Calculated properties

Crystal, Symmetry, System, Functional, Remark, Surface energy [J/m^2], lab value
orthorhombic Cu2GeS3, "Imm2, no. 44", "(100) surface, 7.5 Å film", MACE-MPA-0 (machine-learned potential), -, 0.35, -
tetragonal LaAu2GaSn, "P4/nmm, no. 129", "(100) surface, 6.8 Å film", optB88-vdW, doubtful: it includes the strain energy of another functional's geometry, 1.07, -
tetragonal Ta4AlSi, "I422, no. 97", "(100) surface, 12.4 Å film", DFT-PBEsol, -, 3.07, -
SrGeF6, Fm-3m, "(001) surface, 12.6 Å film", DFT-r2SCAN, -, 0.32, -
orthorhombic SrAg2In5, "Immm, no. 71", "(100) surface, 11.0 Å film", BEEF-vdW, doubtful: it includes the strain energy of another functional's geometry, 0.47, -
hexagonal Ti2CSb, "P6_3/mmc, no. 194", "(10-10) surface, 13.9 Å film", DFT-PBEsol, -, 2.33, -
trigonal CsKCd2P2, "P-3m1, no. 164", "(11-20) surface, 4.4 Å film", DFT (LDA), doubtful: it includes the strain energy of another functional's geometry, 0.46, -
Ti4Ru, R-3m, "(10-10) surface, 5.1 Å film", DFT-r2SCAN, -, 2.47, -
Au3Cu2In, Cmmm, "(010) surface, 19.4 Å film", r2SCAN+SOC, doubtful: it includes the strain energy of another functional's geometry, 0.85, -
orthorhombic Ca3Ag2Zn, "Cmmm, no. 65", "(100) surface, 10.2 Å film", PET-OMat-S (machine-learned potential), -, 0.49, -
rhombohedral InAl3P2As2, "R3m, no. 160", "(11-20) surface, 10.0 Å film", vdW-DF-cx, doubtful: it includes the strain energy of another functional's geometry, 0.90, -
rhombohedral Ag2GaAl4, "R-3m, no. 166", "(11-20) surface, 7.5 Å film", r2SCAN+D3(BJ), doubtful: it includes the strain energy of another functional's geometry, 1.11, -
CsBiSTe, R3m, "(11-20) surface, 6.5 Å film", DFT (LDA), doubtful: it includes the strain energy of another functional's geometry, 0.46, -
orthorhombic Cd3S2Te, "Fdd2, no. 43", "(010) surface, 19.2 Å film", DFT-r2SCAN, -, 0.33, -
tetragonal CaMgZn2Al, "I-4m2, no. 119", "(100) surface, 8.4 Å film", DFT-PBEsol, -, 0.99, -
hexagonal MgSn5, "P-62m, no. 189", "(10-10) surface, 9.8 Å film", rev-vdW-DF2, doubtful: it includes the strain energy of another functional's geometry, 0.46, -
orthorhombic Al5P2Sb3, "Imm2, no. 44", "(100) surface, 6.2 Å film", DFT-PBEsol, -, 0.74, -
monoclinic Sr2UCu2S5, "C2/m, no. 12", "(010) surface, 3.9 Å film", DFT-PBEsol, -, 0.71, -
Mg2NF, I41/amd, "(001) surface, 10.0 Å film", WC, doubtful: it includes the strain energy of another functional's geometry, 0.90, -
monoclinic Au3Cu2, "C2/m, no. 12", "(001) surface, 8.9 Å film", r2SCAN+SOC, doubtful: it includes the strain energy of another functional's geometry, 1.20, Cu0.4Au0.6 (alloy): mean surface energy 0.91 J/m² (1123 K)
rhombohedral PdNiCu2, "R-3m, no. 166", "(11-20) surface, 3.9 Å film", HSEsol, doubtful: it includes the strain energy of another functional's geometry, 1.76, -
tetragonal Zr2FeIn, "P4/mmm, no. 123", "(110) surface, 11.1 Å film", DFT (LDA), doubtful: it includes the strain energy of another functional's geometry, 1.56, -
YNi2In, P63/mmc, "(10-10) surface, 3.8 Å film", r2SCAN+rVV10, -, 1.87, -
tetragonal Ba2Y2Bi2S, "I4/mmm, no. 139", "(100) surface, 7.7 Å film", DFT-r2SCAN, -, 0.59, -